DFT results

r²SCAN+rVV10 gives Bi3 cluster on H-terminated Si(111) (one H per top Si atom) (lowest heaped or upright form) a shortest Bi-Bi distance within the cluster of 2.87 Å, a shortest distance to a surface H atom of 2.97 Å, a net Bader charge on the cluster of 0.09 e, a net Hirshfeld spin moment on the cluster of 0.9 μB and an adhesion energy against the free cluster frozen in this shape (positive if bound) of 0.40 eV. ωB97X-D3(BJ) predicts that an intermediate of the proton-transfer (protolysis) reaction IrF6 + HI → IrF5I + HF in the gas phase (quartet, whose only reacting bonds are the old Ir-F and the new H-F) has a H-F distance (bond that the reaction forms) of 1.00 Å and a H-F Mayer bond order (bond that the reaction forms) of 0.74. HSE06 (partly with r²SCAN force constants) + T-matrix and Boltzmann transport predicts that the point defect C_{O} in monoclinic Ga2O3 (threefold (two tetrahedral Ga neighbors) O site, charge +4, C relaxed off the site, like an interstitial beside a vacancy, no free-carrier scattering, 1e20 defects/cm³) (remark: the same calculation in r2SCAN missed its lab check on dopants that give free carriers; the longest shear waves are probably too slow; rough, as an atom is too loosely held to be harmonic) has a mean phonon-defect scattering rate from the mass change alone (1 THz) of 0.00023 ns⁻¹. r²SCAN+rVV10 predicts that rutile TiO2 with 1 Ti replaced by Si in a supercell of 8 formula units ((101) film clamped to the lattice of SnO2, space group P1) (remark: not checked against measurements) has a share of O in the valence band edge of 0.95, a share of Ti in the valence band edge of 0.05 and a share of Ti in the conduction band edge of 0.95.